Simulation summary

[revPBE] lead selenide PbSe, (001) film, roughly 9 angstroms thick: IP = 4.39 eV
[SevenNet-0 (machine-learned potential)] WSiC₂ [P3m1, No. 156]: formation energy = 0.18 eV/atom
[DFT (LDA)] chalcopyrite ZnGeP2 [I-42d], (110) surface, 5.8 Å film: electron affinity χ = 5.27 eV; vs experiment: ZnGeP2 (I-42d): electron affinity 3.58 eV
[DFT (LDA)] Au2Cu [P-3m1]: density of states N(E) averaged over approximately EF ± 0.2 eV = 0.280 states/eV per atom, Fermi-surface average of vF = 11.46 10⁵ m/s
[DFT-PBEsol] Nb-Mo compound Nb₂Mo₃ [C2/m, No. 12], (001) surface, 13.7 Å thick film: surface energy = 3.17 J m-2
[AM05] Zr₄CN₃ [Pm-3m, No. 221]: formation energy = -1.83 eV/atom
[rev-vdW-DF2] niobium tungsten silicide NbWSi₄ [C2/m, No. 12], (100) surface, 8.0 Å thick film: density of states N(E) averaged over approximately EF ± 0.2 eV = 0.612 states/eV per atom
[DFT-PBEsol] SnSi₅C₆ [P31m, No. 157], neutral C vacancy (VC) (site 2 of 3), 36 atoms per supercell, pure elements as reference: ΔEf = 4.63 eV
[DFT-PBEsol] ordered In₀.₅Al₀.₅P [P-4m2, No. 115], neutral In antisite on the P site (InP), 32 atoms per supercell, pure elements as reference: ΔEf = 3.36 eV
[DFT-PBE] ordered NiGe₀.₅Si₀.₅ [Pmm2, No. 25] (remark: doubtful: it includes the strain energy of another functional's geometry): formation energy = -0.27 eV/atom
[DFT-PBE] TiHf₂GeO₈ [P2, No. 3]: V/N = 12.7 Å^3/atom
[vdW-DF-C09] ordered Sn₀.₇₅Ge₀.₂₅SSe [P3m1, No. 156], sheet, 2L (remark: doubtful): IP = 6.36 eV
[PBE+D3(BJ)] NbBiS₂Se₂ [Pm, No. 6], sheet, 3L (remark: doubtful): IP = 5.43 eV
[PBE+D3(BJ)] MgAl2S4 [R-3m], sheet, 1 layer: IP = 5.32 eV
[DFT-r2SCAN] ordered Hf₀.₅Ti₀.₅Si (100) [Pmn2₁, No. 31], 3.7 Å thick film (remark: doubtful: it includes the strain energy of another functional's geometry): surface energy = 2.03 J m-2
[DFT-PBEsol] tausonite (TiSrO₃): theoretical E_gap = 1.85 eV; vs experiment: band gap 3.22 eV